Crystal, Symmetry, Method, C44 [GPa], Poisson's ratio (Voigt–Reuss–Hill average), Longitudinal wave speed cL in a polycrystal [km/s], Isotropic aggregate VS [km/s], θD from elastic constants [K]
CuZr₂Mg, P4mm, PET-MAD-S 1.6 (machine-learned potential), 49.69, 0.303, 4.309, 2.292, 282.0
ordered Mg₀.₄Zn₀.₆O, I4̄m2, PET-OMat-S+D3(BJ) (machine-learned potential), 67.02, 0.350, 6.463, 3.103, 453.0
SnInZn₂Pd₄, P4/mmm, PET-OMAD-S (machine-learned potential), 58.89, 0.399, 4.125, 1.690, 228.2
GaCd₂CuS₄, I4̄, PET-OMAD-S (machine-learned potential), 34.84, 0.347, 4.645, 2.250, 271.8